crystal & space group & system & functional & remark & result \\
\hline
WMoS$_2$Se$_2$ & P2/m & - & HSE06+D3 & - & a-axis lattice constant 5.547 Å; unit cell dimension b 3.201 Å; c-axis lattice parameter 12.84 Å; mass per unit volume 7.311 g/cm3; average nearest-neighbor distance 2.427 Å; cell angle beta (conventional cell) 90.01 deg \\
SrAu2AgZn2 & P-3m1 & (11-20) surface, 4.5 Å film & r2SCAN & doubtful & density of electronic states g(E) within roughly 0.2 eV on either side of the Fermi level 0.327 states/eV per atom \\
MgMnF$_4$ & C2/c & (010) surface, 10.8 Å film & HSE06 & - & average nearest-neighbor distance 1.975 Å; slab thickness between the outermost nuclei 9.853 Å; minimum distance between any two atoms 1.944 Å \\
Ti$_6$In$_2$O & Fm$\bar{3}$m & (111) surface, 9.5 Å film & SevenNet-l3i5 (machine-learned potential) & - & surface energy σ 1.37 J/m² \\
Ni$_2$Zn$_3$Ge & Fd$\bar{3}$m & Pt$_{\mathrm{Ni}}$, 1 in 8 & r2SCAN & - & substitution energy E$_{sub}$ -0.26 eV \\
AgAuS$_2$ & P2$_1$/c & - & PBE0 & doubtful: the k-points may have missed a band edge, or a crossing of bands & calculated widest band gap in the vicinity of the Fermi level 1.862 eV; calculated energy gap between occupied and unoccupied states 1.862 eV \\
CrIn$_2$Se$_2$S$_2$ & Imma & - & PBEsol & - & mean atomic volume 22.9 Å³/atom \\
GdScSi & I4/mmm & (100) surface, 4.2 Å film & PBEsol+SOC & - & surface energy σ 1.26 J/m² \\
SrMgZn$_2$Ga$_2$ & C2/m & - & r2SCAN & - & density of electronic states g(E) within roughly 0.4 eV on either side of the Fermi level 0.365 states/eV per atom \\
Cu4Rh2TiAl5 & I4/mmm & - & r2SCAN & - & mass per unit volume 6.721 g/cm3; average nearest-neighbor distance 2.554 Å; a-axis lattice constant 4.155 Å; c-axis lattice parameter 18.39 Å; average distance d$_{avg}$ from Al to the 14 nearest atoms 2.750 Å; average distance d$_{avg}$ from Ti to the 14 nearest atoms 2.770 Å \\
TiC$_2$O$_6$ & P2$_1$/c & Bi$_{\mathrm{Ti}}$, 1 in 4 & DD-RSH-CAM & - & calculated energy gap between occupied and unoccupied states 2.427 eV; total magnetization of the cell 1 μ_B; maximum site-projected spin moment 0.151 μ_B \\
BaMgO$_2$ & Pnma & (010) surface, 8.7 Å film & HSE06 & - & conduction band minimum below the vacuum level 1.23 eV \\
CuIn2AsSe2 & I-4m2 & (100) surface, 6.3 Å film & LDA & - & vacuum work function 4.79 eV \\
Sc$_8$As$_3$Te$_3$Se & R$\bar{3}$m & Te$_{\mathrm{i}}^{0}$, 30-atom cell & LDA & - & density of electronic states g(E) within roughly 0.4 eV on either side of the Fermi level 0.523 states/eV per atom \\
In$_2$AlAs$_2$Sb & I$\bar{4}$m2 & (100) surface, 10.8 Å film & r2SCAN+SOC & doubtful: it includes the strain energy of another functional's geometry & surface energy σ 0.56 J/m² \\
Cs$_2$SrZn$_2$Se$_4$ & C2/m & - & WC & doubtful: it includes the strain energy of another functional's geometry & E$_{form}$ -1.30 eV/atom \\
Al$_5$NAs$_3$Sb & Cm & Si$_{\mathrm{As}}$ (site 1 of 3), 1 in 18 & r2SCAN+D3(BJ)-ATM & doubtful: it includes the strain energy of another functional's geometry & substitution energy E$_{sub}$ 1.90 eV \\
NbW$_3$Pt$_2$Al$_6$ & R3m & - & BLYP & - & density of electronic states g(E) within roughly 0.4 eV on either side of the Fermi level 0.370 states/eV per atom \\
InGa$_3$AlSb$_5$ & Cm & (010) surface, 8.8 Å film & HISS+SOC & - & calculated electronic band gap 1.30 eV \\
Ba$_2$Pd$_4$AuSn$_3$ & P$\bar{4}$m2 & Si$_{\mathrm{Sn}}$ (5-fold site), 8.33% Si & r2SCAN+SOC & - & density of electronic states g(E) within roughly 0.4 eV on either side of the Fermi level 0.500 states/eV per atom \\
Cs$_2$RhF$_4$Cl$_2$ & I4/mmm & - & r2SCAN & - & E$_{form}$ -2.14 eV/atom \\
ScFe8Al3 & P3m1 & Ga substituting for Al (next to 4 Al and 12 Fe), 1 in 9 & PBEsol+DMFT & - & highest long-lived on-site d-electron moment in the paramagnetic (PM) phase 1.285 μ_B; maximum instantaneous local moment of a d shell 2.131 μ_B \\
half-Heusler TiPtGe & - & Au$_{\mathrm{Ti}}$, 1 in 8 & r2SCAN & - & substitution energy E$_{sub}$ 4.43 eV \\
Mn$_3$Ge & P6$_3$/mmc & Ga$_{\mathrm{Ge}}$, 25% Ga & MS2 & - & density of electronic states g(E) within roughly 0.4 eV on either side of the Fermi level 0.877 states/eV per atom; spin polarisation of the electronic states near the Fermi level 6.77 %; total magnetization of the cell 19.28 μ_B; maximum site-projected spin moment 1.633 μ_B \\
YNiSn & P31m & - & LDA & - & density of electronic states g(E) within roughly 0.4 eV on either side of the Fermi level 0.462 states/eV per atom \\
Cu7Al3 & C2/m & (110) surface, 3.6 Å film & r2SCAN & doubtful: it includes the strain energy of another functional's geometry & surface energy σ 1.60 J/m² \\
Al2SiS & I-42d & - & r2SCAN+D4 & - & E$_{form}$ -0.46 eV/atom \\
InB$_3$N$_4$ & P3m1 & (11$\bar{2}$0) surface, 5.5 Å film & HSE06 & doubtful: the cells may differ in a second way, such as a distortion that only some of them made, so their differences needn't come from the stated change & calculated electronic band gap 1.96 eV \\
Ni$_3$Ag$_3$Sn$_2$ & R$\bar{3}$m & - & HSE06 & - & density of electronic states g(E) within roughly 0.2 eV on either side of the Fermi level 0.302 states/eV per atom \\
δ3-MoN & - & Ir$_{\mathrm{Mo}}$ (site 1 of 2), 12.5% Ir & SG4 & - & density of electronic states g(E) within roughly 0.4 eV on either side of the Fermi level 0.392 states/eV per atom \\
SrMgAu & Pnma & (010) surface, 4.5 Å film & r2SCAN & - & density of electronic states g(E) within roughly 0.2 eV on either side of the Fermi level 0.587 states/eV per atom \\
Mo$_{12}$PtSi$_3$ & Pmmm & Va$_{\mathrm{Mo}}^{0}$ (site 3 of 5), 32-atom cell & r2SCAN+SOC & - & density of electronic states g(E) within roughly 0.4 eV on either side of the Fermi level 0.622 states/eV per atom \\